DFT results

crystal  space group  system  experimental value  method  result
orthorhombic La5In3O  Fmmm, No. 69  lead substitutional on indium (9-fold site), 1 in 12  -  r2SCAN  lattice parameter a 12.19 angstrom; unit-cell edge length b 12.18 angstrom; c-axis lattice parameter 14.98 angstrom; mean dopant–neighbour distance over the 9 closest atoms 3.404 angstrom; change in average atomic volume 0.066 %
rhombohedral NaZnSeH  R-3m, No. 166  gold substitutional on zinc, 1 in 8  -  r2SCAN  lattice parameter a 3.993 angstrom; c-axis lattice parameter 32.04 angstrom; change in average atomic volume 0.575 %
monoclinic La4CSe3  P2/c, No. 13  -  -  r2SCAN  lattice parameter a 7.421 angstrom; unit-cell edge length b 8.504 angstrom; c-axis lattice parameter 7.223 angstrom; mass per unit volume 6.214 g/cm3; average nearest-neighbor distance ⟨dNN⟩ 2.811 angstrom; conventional unit cell angle β 109.4 degrees
PdNi3GeSi3  R3  -  -  r2SCAN  lattice parameter a 6.455 angstrom; c-axis lattice parameter 8.202 angstrom
orthorhombic AuAg4Ga  Amm2, No. 38  germanium substitutional on gallium, 1 in 6  -  r2SCAN  lattice parameter a 4.709 angstrom; unit-cell edge length b 2.918 angstrom; c-axis lattice parameter 14.98 angstrom; mean dopant–neighbour distance over the 12 closest atoms 2.895 angstrom; change in average atomic volume 0.319 %
trigonal Ti2Rh3Cu  P-3m1, No. 164  -  -  r2SCAN  lattice parameter a 4.282 angstrom; c-axis lattice parameter 10.52 angstrom; mass per unit volume 9.305 g/cm3; average nearest-neighbor distance ⟨dNN⟩ 2.548 angstrom; minimum nearest-neighbour distance 2.472 angstrom
Sn3PtS3Se5  P3m1  -  -  r2SCAN+rVV10  lattice parameter a 3.736 angstrom; c-axis lattice parameter 23.67 angstrom
orthorhombic LaGaO3  -  yttrium substitutional on lanthanum, 12.5% Y  -  HSE06  lattice parameter a 5.514 angstrom; unit-cell edge length b 7.760 angstrom; c-axis lattice parameter 5.477 angstrom; mean dopant–neighbour distance over the 8 closest atoms 2.474 angstrom; change in average atomic volume -0.657 %
trigonal TiPd7Cu4  P-3m1, No. 164  indium substitutional on palladium (next to 4 Cu, 7 Pd and 3 Ti), 3.57% In  -  r2SCAN  lattice parameter a 4.299 angstrom; c-axis lattice parameter 10.52 angstrom; mean dopant–neighbour distance over the 14 closest atoms 2.856 angstrom; change in average atomic volume 0.972 %
spinel Mg2VO4  -  lithium substitutional on vanadium, 1 in 4  -  PBEsol  lattice parameter a 8.386 angstrom; mean dopant–neighbour distance over the 4 closest atoms 1.976 angstrom; change in average atomic volume 2.115 %
cubic perovskite CsMnCl3  -  -  a = 5.111 Å (CsMnCl3 III (cubic perovskite), high-pressure form)  r2SCAN  lattice parameter a 5.097 angstrom
chalcopyrite ZnSiAs2  -  iron substitutional on silicon, 1 in 8  -  r2SCAN  lattice parameter a 5.592 angstrom; c-axis lattice parameter 11.01 angstrom; mean dopant–neighbour distance over the 4 closest atoms 2.393 angstrom; change in average atomic volume 0.214 %